Calculations on a (100)-oriented Li3PS4 surface [I-42m] (13.9 Å film) with r²SCAN+rVV10 yield an E_surf of 0.63 J/m2. Calculations on a neutral V_Na center (12-fold site) in Na2Be3S4 [P-6m2] (27-atom cell, from the pure elements) with PBEsol+D3(BJ) (remark: doubtful: it includes the strain energy of another functional's geometry) yield a formation enthalpy of 3.34 eV. With LDA, we obtain for a sheet of BiSbSeTe2 [R3m] (1 layer) (remark: doubtful) an ionization energy of 5.31 eV. With PBEsol, we obtain for a Hf_Zr center in ZrTi2Ga4 [I4/mmm] (1 in 4) a lattice constant a of 6.485 Å, a c-axis length of 5.381 Å, a mean distance between the dopant and its 4 nearest neighbours of 2.781 Å and a relative change in volume per atom of -0.207 %.